Computed values

CaMgGe (Pnma, orthorhombic) was studied in hybrid DFT (HSE06), where its total magnetic moment per atom equals 0.00 μB per atom.

Within r2SCAN+U, MnW2O4 (I41/amd, tetragonal) is found to have a mean atomic volume of 12.5 Å³/atom.

Within DFT (r2SCAN), CdRu2O4 (I41/amd) is found to have an E_f of -1.01 eV per atom.

Within DFT (r2SCAN), SbF3 (Pnma) is found to have a theoretical density of 4.57 g/cm³, a formation energy with respect to competing phases of -79 meV/atom and an atomization energy per atom of 3.77 eV per atom. Measurements on SbF3 (Ama2) find a cohesive energy of 3.66 eV per atom (heats of formation). Measurements on SbF3 (orthorhombic, Ama2) find a density of 4.379 g/cm³ (294 K).